With binary-encounter-Bethe (BEB) theory on G0W0 levels//ωB97X-D3(BJ), we obtain for gaseous CFI3 (name: fluorotriiodomethane) (remark: not checked against measurements) a total ionisation cross section σ_ion for 10 eV electrons of 0.181 Å², a total ionisation cross section σ_ion for 12 eV electrons of 2.05 Å², a total ionisation cross section σ_ion for 15 eV electrons of 5.35 Å², a total ionisation cross section σ_ion for 20 eV electrons of 9.73 Å², a total ionisation cross section σ_ion for 30 eV electrons of 15.1 Å² and a total ionisation cross section σ_ion for 50 eV electrons of 18.4 Å².